First-principles data

According to r2SCAN+rVV10, KAuThTe<sub>3</sub> (space group Cmcm) has a ⟨q<sub>Bader</sub>⟩(K) of 0.81 e, a ⟨q<sub>Bader</sub>⟩(Au) of -0.44 e, a ⟨q<sub>Bader</sub>⟩(Th) of 2.04 e and a ⟨q<sub>Bader</sub>⟩(Te) of -0.80 e.
According to r2SCAN+rVV10 shifted to the HSE06 gap, BiAuSe<sub>2</sub> (space group R-3m) has a calculated absorption onset relative to the band gap of 0.75 eV, a direct absorption onset at α = 10 μm⁻¹ of 2.43 eV, a direct-transition absorption coefficient α(589 nm) of 2.9 per μm and a η<sub>max</sub> of an ideal 0.5 μm thick solar cell (direct transitions only) of 12.3 %.
According to r2SCAN meta-GGA, NaInP<sub>2</sub>S<sub>7</sub> (space group C2) has a P–S nearest-neighbor distance of 2.01 angstrom, an In–S nearest-neighbor distance of 2.57 angstrom and a Na–S nearest-neighbor distance of 2.94 angstrom.
At the r2SCAN meta-GGA level, MgIn (space group C2/m) shows an absorptive part of the interband relative permittivity at 0.5 eV of 110, an absorptive part of the interband relative permittivity at 0.75 eV of 41, an absorptive part of the interband relative permittivity at 1 eV of 33, an absorptive part of the interband relative permittivity at 1.25 eV of 28, an absorptive part of the interband relative permittivity at 1.5 eV of 36 and an absorptive part of the interband relative permittivity at 2 eV of 22.
According to r2SCAN meta-GGA, Ti<sub>6</sub>IrZn<sub>5</sub> (space group Cmmm) has a DOS at the Fermi level of 0.56 per eV per atom.
At the r2SCAN meta-GGA level, Ba2PdCu3Ge4 (space group P-4m2) shows a N_5d(E<sub>F</sub>) of Ba in states/(eV·Ba atom) of 0.53, a N_4d(E<sub>F</sub>) of Pd in states/(eV·Pd atom) of 0.35, a N_3d(E<sub>F</sub>) of Cu in states/(eV·Cu atom) of 0.15, a N_4s(E<sub>F</sub>) of Ge in states/(eV·Ge atom) of 0.055 and a N_4p(E<sub>F</sub>) of Ge in states/(eV·Ge atom) of 0.59.
According to r2SCAN meta-GGA, KEu<sub>2</sub>TaO<sub>6</sub> (space group C2/m) has an energy above the hull (EAH) of 2 meV per atom, a cohesive energy of 6.06 eV atom⁻¹, a D<sub>calc</sub> of 7.07 g/cm3 and a ΔH<sub>f</sub> (incl. SOC) of -3.051 eV atom⁻¹.
At the r2SCAN meta-GGA level, NiAgZn<sub>2</sub> (space group R-3m) shows a ⟨q<sub>Bader</sub>⟩(Ni) of -0.19 e, a ⟨q<sub>Bader</sub>⟩(Ag) of -0.18 e and a ⟨q<sub>Bader</sub>⟩(Zn) of 0.18 e.
At the r2SCAN+rVV10 level, C<sub>18</sub>H<sub>12</sub>N<sub>2</sub>O<sub>4</sub>Zn (space group P-1) shows an E<sub>f</sub> of -0.2 eV atom⁻¹.
At the r2SCAN meta-GGA level, Nb<sub>5</sub>Rh<sub>6</sub>Sn (space group Cmmm) shows a Nb–Rh nearest-neighbor distance of 2.76 angstrom and a Rh–Sn nearest-neighbor distance of 2.78 angstrom.
At the r2SCAN+rVV10 level, CsOsHBr<sub>6</sub> (space group P-1) shows a magnitude of the Os spin magnetic moment with spin-orbit coupling of 1.09 μB.
According to r2SCAN meta-GGA, EuZnH<sub>4</sub> (space group Pnma) has an energy above the hull (EAH) of 0.0 meV per atom, a cohesive energy of 2.57 eV atom⁻¹ and a D<sub>calc</sub> of 5.53 g/cm3.